DFT results

1. Pd4Te5Se3 (R3): PET-OMAD-S (machine-learned potential) heat of formation -0.29 eV per atom
2. TaNbW2Mo2 (Amm2): GGA-PBEsol heat of formation -0.08 eV per atom
3. SSe₃SnTi (Pm): r2SCAN+SOC (remark: doubtful: it includes the strain energy of another functional's geometry) heat of formation -0.82 eV per atom
4. Ba2N (R-3m): r2SCAN+D3(BJ)+SOC (remark: doubtful: it includes the strain energy of another functional's geometry) heat of formation -0.63 eV per atom
5. F₆K₂MgZn (Fm3̄m): GGA-PBEsol heat of formation -2.93 eV per atom
6. Se₂Te₂TiZr (Pm): optB88-vdW (remark: doubtful: it includes the strain energy of another functional's geometry) heat of formation -1.02 eV per atom
7. Hf₃Ti (Imm2): GGA-PBEsol (remark: doubtful: it includes the strain energy of another functional's geometry) heat of formation 0.04 eV per atom
8. Nb₂O₈SrZr (C2): DFT-LDA (remark: doubtful: it includes the strain energy of another functional's geometry) heat of formation -3.30 eV per atom